{"formula": "amorphous multicomponent oxide with In, Ga and Zn cations in a mole ratio of 10:1:1", "case": "O atom (bonded to 4 In; 3.35 Å from the defect) at interstitial H (charge -1; as H on metal; nearest metals In at 1.7 Å, Zn at 2.2 Å, Ga at 3.0 Å, In at 3.1 Å and In at 3.5 Å)", "xc": "r2SCAN meta-GGA", "remark": "not checked against measurements; a learned potential made the glass; usually not the lowest form at this charge; includes a lasting rearrangement of the glass; without the cell's charged background, about 0.2 eV higher per unit of positive charge; with the core hole its sign may differ", "initial-state O 1s binding-energy shift (relative to its element's mean in the defect-free film) [eV]": 0.43, "initial-state O 1s binding-energy shift (relative to the same atom without the defect) [eV]": 0.05}
{"formula": "amorphous ternary oxide containing indium and zinc in a mole ratio of 1 to 1", "case": "O atom (bonded to 1 In and 3 Zn; 3.43 Å from the defect) (the higher in shift of 2 such) at an O vacancy holding one H (charge -1; as H on metal; the missing O was bonded to 1 In and 2 Zn; nearest metals Zn at 1.7 Å, In at 1.9 Å, Zn at 2.0 Å, Zn at 3.1 Å and Zn at 3.4 Å)", "xc": "r2SCAN meta-GGA", "remark": "not checked against measurements; a learned potential made the glass; it may ionize in a larger cell; metals trap two of the electrons, and in HSE06 such forms are almost never as stable as charge +1; without the cell's charged background, about 0.2 eV higher per unit of positive charge; with the core hole its sign may differ", "initial-state O 1s binding-energy shift (relative to its element's mean in the defect-free film) [eV]": -0.16, "initial-state O 1s binding-energy shift (relative to the same atom without the defect) [eV]": -0.17}